Computed values

Mg8B5N10I (Imma) by r2SCAN with HSE06 band edges -> p-type pinning level above the valence band edge 0.98 eV, n-type Fermi-level limit below the conduction band edge -0.95 eV
Rb2Cd(SeO3)2 (R-3m) by r2SCAN with HSE06 band edges (remark: only lower bounds) -> p-type pinning level above the valence band edge 0.68 eV, n-type Fermi-level limit below the conduction band edge 2.01 eV
K2HfH6 (potassium hafnium hydride) (P-62m) by r2SCAN with HSE06 band edges -> p-type pinning level above the valence band edge 2.09 eV, n-type Fermi-level limit below the conduction band edge 0.48 eV
Sr3Ga2P4 (C2/c) by r2SCAN with HSE06 band edges -> p-type pinning level above the valence band edge -0.19 eV, n-type Fermi-level limit below the conduction band edge 0.10 eV